According to PBEsol + spin-orbit coupling, Ir3ScB (Pm-3m) has a superconducting temperature at other mu star (0.10) of 0.39 K and a superconducting temperature at other mu star (0.16) of 0.00 K.
At the r2SCAN level, Eu2H3Cl (P-3m1) shows a formation energy of -1.22 eV/atom.